{"compound": "Y(SeO₄)Cl", "space_group": "C2/m", "method": "DFT (r2SCAN)", "2p-projected electron count per O site in the occupied bands": 4.9, "O 2p-band center vs. VBM (occupied states) [eV]": -3.46}
{"compound": "ZrMn₄As₂", "space_group": "P4₂/mnm", "method": "DFT (r2SCAN)", "4p-projected electron count per As site in the occupied bands": 4.0, "EF-referenced center of mass of the occupied As 4p partial DOS [eV]": -5.02}
{"compound": "garnet-type Ca₃In₂Si₃O₁₂", "method": "DFT (r2SCAN)", "5s-projected electron count per In site in the occupied bands": 0.5, "In 5s-band center vs. VBM (occupied states) [eV]": -5.35, "5p-projected electron count per In site in the occupied bands": 0.7, "In 5p-band center vs. VBM (occupied states) [eV]": -3.57, "3p-projected electron count per Si site in the occupied bands": 0.9, "Si 3p-band center vs. VBM (occupied states) [eV]": -3.63}
{"compound": "La8Zn2In", "space_group": "C2/m", "method": "DFT (r2SCAN)", "5d-projected electron count per La site in the occupied bands": 2.4, "EF-referenced center of mass of the occupied La 5d partial DOS [eV]": -1.09, "4f-projected electron count per La site in the occupied bands": 0.1, "EF-referenced center of mass of the occupied La 4f partial DOS [eV]": -0.74, "3d-projected electron count per Zn site in the occupied bands": 9.9, "EF-referenced center of mass of the occupied Zn 3d partial DOS [eV]": -7.16}
{"compound": "Y5Si4", "space_group": "Pnma", "method": "DFT (r2SCAN)", "4d-projected electron count per Y site in the occupied bands": 2.1, "EF-referenced center of mass of the occupied Y 4d partial DOS [eV]": -2.15, "3p-projected electron count per Si site in the occupied bands": 3.1, "EF-referenced center of mass of the occupied Si 3p partial DOS [eV]": -2.54}
{"compound": "FeNiPt2", "space_group": "I4/mmm", "method": "DFT (r2SCAN)", "3d-projected electron count per Fe site in the occupied bands": 6.4, "EF-referenced center of mass of the occupied Fe 3d partial DOS [eV]": -3.74, "3d-projected electron count per Ni site in the occupied bands": 8.8, "EF-referenced center of mass of the occupied Ni 3d partial DOS [eV]": -1.98, "5d-projected electron count per Pt site in the occupied bands": 9.0, "EF-referenced center of mass of the occupied Pt 5d partial DOS [eV]": -3.80}
{"compound": "Ba₃(BH₄)₃(BO₃)", "space_group": "Cmc2₁", "method": "DFT (r2SCAN)", "5p-projected electron count per Ba site in the occupied bands": 5.9, "Ba 5p-band center vs. VBM (occupied states) [eV]": -10.99, "1s-projected electron count per H site in the occupied bands": 1.0, "H 1s-band center vs. VBM (occupied states) [eV]": -3.46, "2p-projected electron count per B site in the occupied bands": 2.4, "B 2p-band center vs. VBM (occupied states) [eV]": -2.36}
{"compound": "La₂Si₃O₉", "space_group": "C2/m", "method": "DFT (r2SCAN)", "2p-projected electron count per O site in the occupied bands": 5.0, "O 2p-band center vs. VBM (occupied states) [eV]": -2.71}
{"compound": "NbVGaC", "space_group": "P-3m1", "method": "DFT (r2SCAN)", "4p-projected electron count per Ga site in the occupied bands": 2.2, "EF-referenced center of mass of the occupied Ga 4p partial DOS [eV]": -3.17, "2p-projected electron count per C site in the occupied bands": 3.2, "EF-referenced center of mass of the occupied C 2p partial DOS [eV]": -4.69}
{"compound": "UCoGe", "space_group": "P63/mmc", "method": "DFT (r2SCAN)", "4s-projected electron count per Ge site in the occupied bands": 1.2, "EF-referenced center of mass of the occupied Ge 4s partial DOS [eV]": -8.76, "4p-projected electron count per Ge site in the occupied bands": 2.8, "EF-referenced center of mass of the occupied Ge 4p partial DOS [eV]": -2.66}
{"compound": "LaAgSe2", "space_group": "Cc", "method": "r2SCAN+rVV10", "4d-projected electron count per Ag site in the occupied bands": 9.9, "Ag 4d-band center vs. VBM (occupied states) [eV]": -3.51, "5d-projected electron count per La site in the occupied bands": 1.8, "4f-projected electron count per La site in the occupied bands": 0.2, "La 4f-band center vs. VBM (occupied states) [eV]": -1.50, "4p-projected electron count per Se site in the occupied bands": 4.7}
{"compound": "Ni₅GaAl₂", "space_group": "I4/mmm", "method": "DFT (r2SCAN)", "3d-projected electron count per Ni site in the occupied bands": 8.9, "EF-referenced center of mass of the occupied Ni 3d partial DOS [eV]": -2.08, "4s-projected electron count per Ga site in the occupied bands": 1.2, "EF-referenced center of mass of the occupied Ga 4s partial DOS [eV]": -7.78, "4p-projected electron count per Ga site in the occupied bands": 2.6, "EF-referenced center of mass of the occupied Ga 4p partial DOS [eV]": -4.31}
{"compound": "LiTa₃O₈", "space_group": "P2₁/c", "method": "DFT (r2SCAN)", "5d-projected electron count per Ta site in the occupied bands": 2.3, "Ta 5d-band center vs. VBM (occupied states) [eV]": -3.53, "2p-projected electron count per O site in the occupied bands": 4.9, "O 2p-band center vs. VBM (occupied states) [eV]": -2.19}
{"compound": "Au₄Zn₃Ga", "space_group": "I4/mmm", "method": "DFT (r2SCAN)", "4p-projected electron count per Ga site in the occupied bands": 2.9, "EF-referenced center of mass of the occupied Ga 4p partial DOS [eV]": -4.43}
{"compound": "Rh2ZnSn2", "space_group": "P4/mbm", "method": "DFT (r2SCAN)", "4d-projected electron count per Rh site in the occupied bands": 8.6, "EF-referenced center of mass of the occupied Rh 4d partial DOS [eV]": -2.83, "3d-projected electron count per Zn site in the occupied bands": 10, "EF-referenced center of mass of the occupied Zn 3d partial DOS [eV]": -7.61, "5s-projected electron count per Sn site in the occupied bands": 1.4, "EF-referenced center of mass of the occupied Sn 5s partial DOS [eV]": -8.44}
{"compound": "MnNbVO6", "space_group": "Pca21", "method": "r2SCAN+U", "3d-projected electron count per Mn site in the occupied bands": 5.1, "Mn 3d-band center vs. VBM (occupied states) [eV]": -2.45, "4d-projected electron count per Nb site in the occupied bands": 2.5, "Nb 4d-band center vs. VBM (occupied states) [eV]": -4.91, "3d-projected electron count per V site in the occupied bands": 2.8, "V 3d-band center vs. VBM (occupied states) [eV]": -4.38}
{"compound": "Ca₃RhZn₈", "space_group": "R3m", "method": "DFT (r2SCAN)", "4d-projected electron count per Rh site in the occupied bands": 8.8, "EF-referenced center of mass of the occupied Rh 4d partial DOS [eV]": -1.71, "3d-projected electron count per Zn site in the occupied bands": 10, "EF-referenced center of mass of the occupied Zn 3d partial DOS [eV]": -7.50}
{"compound": "Sc4Pd2PtAu", "space_group": "R-3m", "method": "DFT (r2SCAN)", "5d-projected electron count per Au site in the occupied bands": 9.6, "EF-referenced center of mass of the occupied Au 5d partial DOS [eV]": -5.45}
{"compound": "C₁₁H₁₄Cl₃NO₃", "space_group": "P2₁", "method": "r2SCAN+rVV10", "2p-projected electron count per N site in the occupied bands": 4.0, "N 2p-band center vs. VBM (occupied states) [eV]": -6.60, "3p-projected electron count per Cl site in the occupied bands": 5.0, "Cl 3p-band center vs. VBM (occupied states) [eV]": -2.53}
{"compound": "Tl₄ThTe₄", "space_group": "C2/m", "method": "r2SCAN+rVV10", "6s-projected electron count per Tl site in the occupied bands": 1.8, "Tl 6s-band center vs. VBM (occupied states) [eV]": -4.87, "6p-projected electron count per Tl site in the occupied bands": 1.1, "6d-projected electron count per Th site in the occupied bands": 2.4, "5f-projected electron count per Th site in the occupied bands": 0.6, "Th 5f-band center vs. VBM (occupied states) [eV]": -1.06}
{"compound": "YAgIn", "space_group": "P-62m", "method": "DFT (r2SCAN)", "4d-projected electron count per Y site in the occupied bands": 2.1, "EF-referenced center of mass of the occupied Y 4d partial DOS [eV]": -2.08, "4d-projected electron count per Ag site in the occupied bands": 9.7, "EF-referenced center of mass of the occupied Ag 4d partial DOS [eV]": -5.45, "5s-projected electron count per In site in the occupied bands": 1.2, "EF-referenced center of mass of the occupied In 5s partial DOS [eV]": -5.90}
{"compound": "Sc₂ZnSe", "space_group": "Cmcm", "method": "DFT (r2SCAN)", "3d-projected electron count per Sc site in the occupied bands": 2.0, "EF-referenced center of mass of the occupied Sc 3d partial DOS [eV]": -2.06, "3d-projected electron count per Zn site in the occupied bands": 9.9, "EF-referenced center of mass of the occupied Zn 3d partial DOS [eV]": -7.25, "4p-projected electron count per Se site in the occupied bands": 4.8, "EF-referenced center of mass of the occupied Se 4p partial DOS [eV]": -4.90}
{"compound": "LiBi₂PtO₆", "space_group": "P2₁/c", "method": "DFT (r2SCAN)", "6s-projected electron count per Bi site in the occupied bands": 1.7, "EF-referenced center of mass of the occupied Bi 6s partial DOS [eV]": -8.80, "6p-projected electron count per Bi site in the occupied bands": 1.3, "EF-referenced center of mass of the occupied Bi 6p partial DOS [eV]": -4.17, "5d-projected electron count per Pt site in the occupied bands": 7.5, "EF-referenced center of mass of the occupied Pt 5d partial DOS [eV]": -4.39}
{"compound": "Y2CuIn3", "space_group": "Cm", "method": "DFT (r2SCAN)", "5p-projected electron count per In site in the occupied bands": 2.4, "EF-referenced center of mass of the occupied In 5p partial DOS [eV]": -2.60}
{"compound": "BaLaMnSnO6", "space_group": "Cm", "method": "r2SCAN+U", "2p-projected electron count per O site in the occupied bands": 5.1, "O 2p-band center vs. VBM (occupied states) [eV]": -3.01}
{"compound": "LaNiPt", "space_group": "P-6m2", "method": "DFT (r2SCAN)", "5d-projected electron count per Pt site in the occupied bands": 9.0, "EF-referenced center of mass of the occupied Pt 5d partial DOS [eV]": -3.72}
{"compound": "Ba₃CeScS₆", "space_group": "R-3c", "method": "r2SCAN+rVV10", "3p-projected electron count per S site in the occupied bands": 5.1, "S 3p-band center vs. VBM (occupied states) [eV]": -3.08}
{"compound": "Ag2V3SeS6", "space_group": "Amm2", "method": "DFT (r2SCAN)", "4d-projected electron count per Ag site in the occupied bands": 9.8, "EF-referenced center of mass of the occupied Ag 4d partial DOS [eV]": -3.87, "3d-projected electron count per V site in the occupied bands": 3.9, "EF-referenced center of mass of the occupied V 3d partial DOS [eV]": -2.47, "4p-projected electron count per Se site in the occupied bands": 4.4, "EF-referenced center of mass of the occupied Se 4p partial DOS [eV]": -2.86}
{"compound": "NaCdIrCl₆", "space_group": "P-31c", "method": "r2SCAN+rVV10", "4d-projected electron count per Cd site in the occupied bands": 10, "Cd 4d-band center vs. VBM (occupied states) [eV]": -7.75, "5d-projected electron count per Ir site in the occupied bands": 7.4, "Ir 5d-band center vs. VBM (occupied states) [eV]": -2.21, "3p-projected electron count per Cl site in the occupied bands": 5.5, "Cl 3p-band center vs. VBM (occupied states) [eV]": -3.13}
{"compound": "PdAgAu₄", "space_group": "P-1", "method": "DFT (r2SCAN)", "4d-projected electron count per Pd site in the occupied bands": 9.5, "EF-referenced center of mass of the occupied Pd 4d partial DOS [eV]": -2.09, "4d-projected electron count per Ag site in the occupied bands": 9.9, "EF-referenced center of mass of the occupied Ag 4d partial DOS [eV]": -4.56, "5d-projected electron count per Au site in the occupied bands": 9.8, "EF-referenced center of mass of the occupied Au 5d partial DOS [eV]": -4.18}
{"compound": "NaBr·2H₂O", "space_group": "P2₁/c", "method": "r2SCAN+rVV10", "2p-projected electron count per O site in the occupied bands": 5.0, "O 2p-band center vs. VBM (occupied states) [eV]": -3.74, "1s-projected electron count per H site in the occupied bands": 0.4, "H 1s-band center vs. VBM (occupied states) [eV]": -6.55, "4p-projected electron count per Br site in the occupied bands": 5.7, "Br 4p-band center vs. VBM (occupied states) [eV]": -0.39}
{"compound": "Tl₃ScF₆", "space_group": "Fm-3m", "method": "DFT (r2SCAN)", "2p-projected electron count per F site in the occupied bands": 5.6, "F 2p-band center vs. VBM (occupied states) [eV]": -3.19}